{"compound": "amorphous InGaZnO_x (In/Ga/Zn molar ratio 4/1/1)", "system": "O atom (bonded to 3 In and 1 Ga; 3.99 Å from the defect) at interstitial H (charge -1; as a hydroxyl; nearest metals In at 2.4 Å, In at 2.5 Å, In at 2.8 Å, In at 2.9 Å and In at 2.9 Å)", "method": "HSE06 on r2SCAN geometries", "remark": "such values missed their lab check; a learned potential made the glass; it may ionize in a larger cell; metals trap two of the electrons, and in HSE06 such forms are almost never as stable as charge +1; includes a lasting rearrangement of the glass", "oxygen-17 quadrupolar coupling C_Q [MHz]": 2.34}
{"compound": "aqueous cleavage of the Si-Si bond of Si(SiH3)(CH3)(OH)-SiH3 (a cluster model of silicon with carbon) by HF", "system": "microsolvated by 3 extra waters, 1 mol/L etchant, associative route", "method": "ωB97M-V/C-PCM//B3LYP-D4", "remark": "this method missed its lab check", "G_rel of the reactant complex (RC) at 25 °C, with the infinitely separated reactants set to zero [kJ/mol]": 20.7, "relative Gibbs free energy of TS1 (Si-F bond forming and 2 H transfers, 25 °C, separated reactants set to zero) [kJ/mol]": 86.6, "Gibbs free energy change for forming the intermediate adduct from the separated reactants at 25 °C [kJ/mol]": 78.3, "ΔG‡ of TS2 for Si–Si scission with 2 H transfers at 25 °C, measured from the separated reactants [kJ/mol]": 95.6, "Gibbs free energy change from the separated reactants to the product complex at 25 °C [kJ/mol]": -104.5}
{"compound": "diamond cubic Si", "space_group": "Fd-3m", "system": "Au on Si's site next to interstitial F, charge -1, spin 1/2, about Cs symmetry, nucleus: Si with 3 Si at 2.32 to 2.36 Å and 1 Au at 2.43 Å, with the most spin", "method": "DD-PBE0 on HSE06 geometries", "remark": "sensitive to the k-mesh", "integrated spin magnetization in the atom's Voronoi volume [electrons]": 0.233}
{"compound": "amorphous InGaZnO_x (In/Ga/Zn molar ratio 1/3/6)", "system": "metal atom (of those within 4 Å) whose 1s level changes most at an O vacancy (charge +2)", "method": "HSE06 on r2SCAN geometries", "remark": "such values missed their lab check; a learned potential made the glass; some sites aren't minima in HSE06; some sites include a lasting rearrangement of the glass", "mean abs(C_Q) of ⁶⁷Zn for 12 sites with Zn as that atom [MHz]": 46.6, "smallest absolute ⁶⁷Zn quadrupole coupling constant C_Q among 12 sites occupied by Zn [MHz]": 13.1, "max abs(C_Q) of ⁶⁷Zn over 12 sites where the atom is Zn [MHz]": 59.2, "1σ dispersion in the magnitude of C_Q (e²qQ/h) for ⁶⁷Zn over 12 zinc sites [MHz]": 14.8, "size of the quadrupole coupling C_Q of ⁶⁷Zn (mean over the 9 sites where it's bonded to 3 O) [MHz]": 54.1, "size of the quadrupole coupling C_Q of ⁶⁷Zn (mean over the 3 sites where it's bonded to 4 O) [MHz]": 24.0}
{"compound": "glassy Ga₂O₃", "system": "O atom (of a hydroxyl; neighbours Ga at 1.92 Å (which has 4 O), Ga at 2.06 Å (5 O); H at 0.981 Å; 0.98 Å from the defect) at interstitial H (charge -1; as a hydroxyl; nearest metals Ga at 2.4 Å, Ga at 2.5 Å, Ga at 2.5 Å, Ga at 2.6 Å and Ga at 2.9 Å)", "method": "LAK on r2SCAN geometries", "remark": "such values missed their lab check; a learned potential made the glass; metals trap two of the electrons, and in HSE06 such forms are almost never as stable as charge +1", "oxygen-17 quadrupolar coupling C_Q [MHz]": 6.23, "asymmetry parameter η of the electric field gradient tensor": 0.86}
{"compound": "gas-phase dissociative ionization e⁻ + ZnMePh → ZnPh + CH3⁺ + 2 e⁻", "method": "ωB97M-V//ωB97X-D3(BJ)", "remark": "not checked against measurements", "minimum energy thermochemically required for the reaction at 0 K [eV]": 12.91}
{"compound": "P at the coincidence interface of Ir(111) with N-terminated TiN(111)", "system": "most stable interstitial site, one solute atom per 1.02 nm², matched at 16:13 surface cells, rotated by 13.9°, TiN strained by 0.8% and 0.8%", "method": "r2SCAN", "remark": "not checked against measurements; an idealized interface, with no sites tried inside the TiN", "impurity segregation energy with respect to the substitutional position in bulk Ir (negative = attractive) [eV]": -2.58}
{"compound": "YCI", "space_group": "C2/m, monoclinic", "system": "structure optimized with r2SCAN, axes chosen so that c > a > b", "method": "HSE06 + Boltzmann transport with a constant mean free path", "remark": "not checked against measurements; without dispersion, so weakly bound layers or chains may lie too far apart", "relative resistivity change in a transverse magnetic field (orbital effect, averaged over three axes, B times mean free path of 100 T nm) [%]": 1.9, "relative resistivity change in a transverse magnetic field (orbital effect, averaged over three axes, B times mean free path of 1000 T nm) [%]": 67, "longitudinal orbital magnetoresistance Δρ/ρ at Bℓ = 100 T nm, averaged over three axes [%]": 1.5, "longitudinal orbital magnetoresistance Δρ/ρ at Bℓ = 1000 T nm, averaged over three axes [%]": 28}